1. HCOOH* + O* → HCOO* + OH* step on the (10$\bar{1}$1) surface of Ru: harmonic transition-state theory on rev-vdW-DF2 (remark: this method missed its lab check on barriers) log10 of the forward rate constant in s⁻¹ at 200 °C, per site at unit coverages 13.0, log10 of the forward rate constant in s⁻¹ at 300 °C, per site at unit coverages 13.1, log10 of the forward rate constant in s⁻¹ at 400 °C, per site at unit coverages 13.1, log10 of the reverse reaction rate per site in s⁻¹ at unit coverages and 300 °C 8.1
2. CH$_3$C(O)CC(CH$_2$)O* dissociation to CH$_3$C(O)CC(CH)O* + H* at the (110) surface of molybdenum: harmonic transition-state theory on r²SCAN+rVV10//rev-vdW-DF2 (remark: the same calculation in rev-vdW-DF2 missed its lab check on barriers) log10(k$_f$/s⁻¹) at 200 °C 5.3, log10(k$_f$/s⁻¹) at 300 °C 6.5, log10(k$_f$/s⁻¹) at 400 °C 7.5, log10 of the reverse reaction rate per site in s⁻¹ at unit coverages and 300 °C 2.4
3. reaction Si(CH3)(OC(CH3)(CHC(CH3)(O)))* → acac* + SiCH3* on Ir(111), acac: acetylacetonate: harmonic transition-state theory on rev-vdW-DF2 (remark: this method missed its lab check on barriers) log10(k$_f$/s⁻¹) at 200 °C 6.8, log10(k$_f$/s⁻¹) at 300 °C 7.9, log10(k$_f$/s⁻¹) at 400 °C 8.6, log10 of the reverse reaction rate per site in s⁻¹ at unit coverages and 300 °C 9.3
4. the reaction tmm* → CH2C(CH)CH2* + H* on Al-terminated RuAl(100), tmm: trimethylenemethane: harmonic transition-state theory on r²SCAN+rVV10//rev-vdW-DF2 (remark: the same calculation in rev-vdW-DF2 missed its lab check on barriers) log10(k$_f$/s⁻¹) at 200 °C -2.4, log10(k$_f$/s⁻¹) at 300 °C 0.3, log10(k$_f$/s⁻¹) at 400 °C 2.2, log10 of the reverse reaction rate per site in s⁻¹ at unit coverages and 300 °C 7.3
5. decomposition of adsorbed RhCl(PF$_3$) to adsorbed RhCl and adsorbed PF$_3$ on the Rh(111) surface: harmonic transition-state theory on optB88-vdW//rev-vdW-DF2 (remark: the same calculation in rev-vdW-DF2 missed its lab check on barriers) log10(k$_f$/s⁻¹) at 200 °C 8.0, log10(k$_f$/s⁻¹) at 300 °C 8.8, log10(k$_f$/s⁻¹) at 400 °C 9.4, log10 of the reverse reaction rate per site in s⁻¹ at unit coverages and 300 °C 10.2